DFT results

Formula; Case; Method; Remark; EB(Ir 4f7/2) (EF = 0, calibrated to one experimental line) [eV]; Binding energy offset of the iridium 4f7/2 photoemission peak from the substrate's own peak [eV]
bare Ir(111); "surface Ir atom (bonded to 9 Ir, and to Mg of the adsorbate; level with the adsorbate-free surface's top heavy atom; one of 3 alike) beside reacted MgCp2 (split into C5H5Mg (on Ir) and C5H5 (on Ir)), coverage 0.98 per nm²"; RPBE ΔSCF on r2SCAN+rVV10 geometries; "its lab check passed, but had no case like this; other products may be lower"; 60.31; -0.50